Simulation summary

* regular Si-N bond near the interface of nitrided SiO2 on the polar faces of 4H-SiC, 0.3 Å into the amorphous SiO2 from interface 1, the Si face, (0001), of 4H-SiC against nitrided SiO2, total charge 0, reaction: Si-N + NH3 → Si-NH2 + H-N: RPBE (remark: one path at one site in one model; more than one step, with one saddle converged; not checked against measurements) apparent activation energy relative to the separated neutral site and gas-phase NH3 3.86 eV
* Ru2Al3 (I4/mmm), Ar migration by the interstitial mechanism, in the fastest direction, within the (001) plane, under 1 bar of Ar, as if the solution stayed dilute and no compound formed: r²SCAN+rVV10 + harmonic transition-state theory on rescaled r²SCAN geometries and vibrations (remark: not checked against measurements; the small cell strains the interstitial, raising its energy; the small cell strains the saddle, raising its energy; a lower path may have been missed) log10 permeability in atoms/(m·s) at 100 °C -144.2, log10 permeability in atoms/(m·s) at 400 °C -73.3, log10 permeability in atoms/(m·s) at 800 °C -40.4
* the gas-phase dissociative electron attachment e⁻ + Hf(GeH3)(NMe2)3 → Hf(GeH3)(NMe2)2 + NMe2⁻: B2GP-PLYP-D3(BJ)//ωB97X-D3(BJ) (remark: not checked against measurements) thermodynamic threshold energy at 0 K 4.06 eV
* near-interface O interstitial in the o-HfO2(100)/a-SiO2 stack, 4.8 Å into the amorphous SiO2 from interface 1, bonded to 2 Si at charge 0, bonded to 2 Si at charge -2: DFT-HSE06 (remark: one site in one model; the defect moves or rebonds away from this site; its depth differs with its charge; this method missed its lab check) (0/-2) charge transition level above the VBM of orthorhombic HfO2 2.87 eV, thermodynamic (0/-2) charge-state transition level below the CB minimum of orthorhombic-phase HfO2 3.16 eV, thermodynamic charge-state transition energy (0/-2) measured from the valence band top of amorphous SiO2 3.39 eV, energy from the 0/-2 transition level up to the amorphous SiO2 CBM 4.08 eV
* niobium disilicide (NbSi2) (P6222, No. 180), carbon hopping between interstitial positions, at the highest saddle for diffusion in three dimensions, C next to 2 Si and 1 Nb: DFT-r2SCAN (remark: rough, from a coarse k-mesh) defect relaxation volume 8.1 Å^3
* reaction Ti(N(CH3)2)4(g) + 6 Al(CH3)2Cl(g) + 5/2 H2(g) → Al3Ti(s) + 3 Al(CH3)Cl2(g) + 4 CH3NCH2(g) + 9 CH4(g): RPBE//rev-vdW-DF2 (remark: this method missed its lab check, putting depositions too far uphill) ΔE_elec of reaction -1.78 eV, reaction free energy at 200 °C with each gas at 1 bar -4.92 eV, reaction free energy at 300 °C with each gas at 1 bar -5.58 eV, reaction free energy at 400 °C with each gas at 1 bar -6.23 eV
* α-cristobalite SiO2(101) with 4.9 single silanols per nm², reaction O-Co(C5H5)* + NH3 → O-Co(NH2)* + CpH (co-reactant's ligand exchange; following O-H* + CoCp2 → O-Co(C5H5)* + CpH; the grafted Co is bonded to one O and one OH of the surface), 1.63 nm² cell: RPBE//r²SCAN+rVV10 (remark: not checked against measurements; the reference surface isn't in its lowest form) desorption energy E_des (gaseous product) 0.48 eV
* Pca21-phase ZrO2 doped with 3.12% La and 3.12% Sc (cation-site basis) and containing 1.56% compensating O vacancies (O-site basis), stress-free, one quasi-random Zr30LaScO63 cell, single domain, axis 1 the long one and 3 along the polarization as counted from fluorite: DFT-r2SCAN (remark: not checked against measurements) d33 -1.9 pm/V, d31 -3.2 pm/V, d32 -3.8 pm/V, d15 -4.0 pm/V, d24 7.9 pm/V, d33,f piezo coefficient of a clamped thin film (c-axis direction) -3.98 pm/V
* beta-Ga2O3 (010) (clean surface), C atom (in C4H10Al; bonded to 2 H, C and Al) of reacted AlEt3 (split into C4H10Al (on Ga and O) and C2H5 (on Ga)), coverage 0.73 per nm²: PBEsol ΔSCF on r²SCAN+rVV10 geometries (remark: not checked against measurements; the surface is metastable, as it has a lower form; other products may be lower) C 1s CLS (ref. C bonded to 2 H, C and Al in AlEt3 gas) 0.08 eV
* single Hf adatom on 1L h-BN: rev-vdW-DF2 (remark: the same calculation in r2SCAN+rVV10 missed its lab check on metal adatoms) atomic adsorption energy with respect to the isolated atom (negative means binding) -0.789 eV
* bare (-111) surface of monoclinic ZrO2, reaction Ti(OiPr)4 → Ti(OiPr)3* + OiPr* (dissociative adsorption), 1.33 nm² cell: r²SCAN+rVV10 ZPE(adsorbed pre-reaction complex) − ZPE(separated reactants) 0.02 eV, ZPE correction to the reaction energy, separated reactants to product 0.00 eV
* tetragonal STO, manganese substitutional on titanium (Mn_Ti), charge 0, spin 3/2, about C1 symmetry, nucleus: O with 1 Ti at 1.91 Å, 1 Mn at 1.96 Å and 3 Sr at 2.68 to 2.77 Å, 1.96 Å from the atom with the most spin: PBEsol on HSE06 geometries (remark: some of the distortion may be the host's own; its structure isn't quite that of the measured centre) ¹⁷O Fermi contact term 0.68 MHz, ¹⁷O dipolar hyperfine coupling T (A∥ = a_iso + 2T) 1.49 MHz, oxygen-17 quadrupole coupling constant (QCC) -2.97 MHz, site spin magnetisation (Voronoi-cell integration) 0.022 electrons